At the hybrid DFT (HSE06) level, Au replacing Al in Al1 N1 (charge 0, spin 1, about C1 symmetry, nucleus: N with 3 Al at 1.87 to 1.88 Å and 1 Au at 2.17 Å, 2.17 Å from the atom with the most spin) shows a PAW-sphere p spin population of the atom of 0.251 electrons.

At the r2SCAN+rVV10 level, a short-circuited Pt(111)/wurtzite AlN(0001)/Pt(111) capacitor (8 cation planes thick, fcc Pt strained to fit the film, abrupt single-domain model, with 1/3 H added for each outermost cation at its top interface, polarized toward the top interface, planes counted from the interface that the polarization points away from) (remark: not checked against measurements; an electrode reconstructed) shows a local density of states at the Fermi energy in cation plane 7 of 0.0034 per eV per cation and a local density of states at the Fermi energy in cation plane 8 of 0.0084 per eV per cation.

According to r2SCAN+rVV10 on rescaled r2SCAN geometries, an interstitial P atom in C1 Ta1 (Fm-3m) (most stable site: P substituting for C with the C atom pushed out, P with 1 C neighbours, C atoms relaxed off their lattice sites, relative to gaseous P2) (remark: not checked against measurements; the small cell strains the interstitial, raising its energy) has an energy of solution ΔE_sol (ZPE not included) of 6.06 eV and a solution energy with zero-point vibrational energy (ZPVE) evaluated at the r2SCAN level of 6.11 eV.

According to transition-state theory with Eckart tunneling on ωB97M-V//ωB97X-D3(BJ), the homogeneous gas reaction SiH(CH3)3 + GeH2 → CH3GeH2SiH(CH3)CH3 (bond insertion) (remark: this method missed its lab check on rates; may be far slower at low pressure) has a log10 of the fraction of collisions leading to reaction at 100 °C (high-pressure limit) of -15.4, a log10 of the fraction of collisions leading to reaction at 200 °C (high-pressure limit) of -13.2, a log10 of the fraction of collisions leading to reaction at 300 °C (high-pressure limit) of -11.7 and a log10 of the fraction of collisions leading to reaction at 400 °C (high-pressure limit) of -10.6.

According to RPBE//rev-vdW-DF2, Ir(hfac)(CO)2 adsorbed on Ir(100) (hfac: hexafluoroacetylacetonate) (remark: the same calculation in rev-vdW-DF2 missed its lab check on binding energies) has a ΔG_ads (harmonic approximation, 200 °C, 10 Pa) of 0.46 eV, a ΔG_ads (harmonic approximation, 300 °C, 10 Pa) of 0.77 eV and a ΔG_ads (harmonic approximation, 400 °C, 10 Pa) of 1.07 eV.

According to r2SCAN with semicore states, an In atom (bonded to 6 O at 2.12 to 2.34 Å) in amorphous mixed oxide of indium, gallium and zinc in the atomic proportions 3:1:1 (melt-quench model no. 5, without defects) (remark: such values missed their lab check, which had only other elements; a learned potential made the glass) has a C_Q(¹¹⁵In) of -106 MHz.

At the r2SCAN+rVV10 level, a freestanding (-111)-oriented monoclinic ZrO2 (P21/c) thin film with a thickness of 6 cation layers (with 2 H2O taken up on each face, doped with 1 Si for Zr per 44 Å² cell, dopants in the second cation layer) (remark: not checked against measurements) shows a mean bond-vector displacement upon doping in cation plane 1 from the face nearest the dopants of 0.32 Å, a mean bond-vector displacement upon doping in cation plane 2 from the face nearest the dopants of 0.64 Å, a mean bond-vector displacement upon doping in cation plane 3 from the face nearest the dopants of 0.15 Å, a mean bond-vector displacement upon doping in cation plane 4 from the face nearest the dopants of 0.07 Å, a mean bond-vector displacement upon doping in cation plane 5 from the face nearest the dopants of 0.04 Å and a mean bond-vector displacement upon doping in cation plane 6 from the face nearest the dopants of 0.03 Å.

According to RPBE//rev-vdW-DF2, the reaction H2* → 2 H* on Mo(321) precovered with 1.8 PhEt per nm² (1.67 nm² cell, PhEt: ethylbenzene) (remark: it may split as it lands) has an ETS − EIS, with the adsorbed reactant as initial state of 0.02 eV.

At the hybrid DFT (HSE06) level, Ge on Zr's site next to Nb on Zr's site in monoclinic ZrO2 (P21/c) (charge -2, spin 1/2, about C1 symmetry, nucleus: Ge with 3 O at 1.95 to 2.02 Å, part of the defect, 3.09 Å from the atom with the most spin) (remark: the isotropic part lacks core polarization) shows a smallest-magnitude principal value of the ⁷³Ge hyperfine tensor of 3.80 MHz, a principal HFCC A(⁷³Ge), intermediate in magnitude of 4.63 MHz and a principal ⁷³Ge HFCC of greatest magnitude of 4.77 MHz.

At the ωB97X-D3(BJ) level, the encounter complex in the gas-phase protolytic reaction of Sn(CH3O)Cl3 with CH3OH yielding Sn(CH3O)2Cl2 and HCl (calculated as a singlet) shows a r_H–Cl (bond formed during the reaction) of 3.53 Å and a Mayer bond index of the H-Cl bond that the reaction creates of 0.00.

At the PBEsol ΔSCF on r2SCAN geometries level, Ti replacing Ge in alpha-quartz GeO2 (P3121) (charge 0, atom: O with 1 Ge at 1.74 Å and 1 Ti at 1.81 Å, 1.8 Å from the defect) (remark: such values missed their lab check) shows a ΔEB(O 1s) relative to the perfect crystal of -0.64 eV.

According to DFT (r2SCAN), a defect pair of Hf replacing Si and P replacing Si in β-Si3N4 (P63/m) (charge -1, atom: N with 1 P at 1.62 Å, 1 Si at 1.69 Å and 1 Hf at 2.04 Å, 1.6 Å from the defect) has a QTAIM atomic charge of N in the ground state of -2.11 e and a Bader charge difference Δq of N (defective minus pristine crystal) of 0.20 e.

According to HSE06-D3(BJ)//r2SCAN+rVV10, the etch step (*O)2SiCl2 + HCl(g) + H2O(g) → (*O)SiCl3 + *OH + H2O(g) (HCl breaking the Si-O back bond, with H2O as the proton's relay) on α-quartz SiO2(0001) with 9.7 geminal silanols per nm² (1.44 nm² cell) (remark: not checked against measurements) has a ΣE(isolated products) − ΣE(isolated reactants) of 0.23 eV, a final-state energy relative to the separated reactants (products still adsorbed) of 0.02 eV and an E_des of the gaseous product of 0.21 eV.

According to optB88-vdW//rev-vdW-DF2, the reaction Al(CH3CH(CH2)CH3)3* → Al(CH3CH(CH2)CH3)2* + CH3CH(CH2)CH3* on Al/Ni-terminated NiAl(110) precovered with 1.8 dmap per nm² (1.64 nm² cell, dmap: 1-dimethylamino-2-propoxide) (remark: the same calculation in rev-vdW-DF2 missed its lab check on clean surfaces' barriers; the layer rearranges into a higher form than its reference, and a lower one may exist; the search may have missed a lower arrangement of the layer) has an ETS − EIS, with the adsorbed reactant as initial state of 0.58 eV.

At the r2SCAN + defect scattering theory level, an added Zn atom in Co1 Si2 (Fm-3m) (occupying a Co site after displacing its Co atom) (remark: not checked against measurements; less reliable, as a host atom has left its site) shows a dilute-limit defect resistivity per at.% of 13.1 μΩ cm per at.%.

According to r2SCAN on HSE06 geometries, a defect pair of C replacing Al and Zn replacing Al in α-Al2O3 (charge +2, spin 1, about C1 symmetry, nucleus: Al with 6 O at 1.79 to 2.00 Å, 3.32 Å from the atom with the most spin) (remark: the isotropic part lacks core polarization) has a ²⁷Al Fermi contact coupling A_iso of -13.0 MHz and a b(²⁷Al) = (A∥ − A_iso)/2 of 0.49 MHz.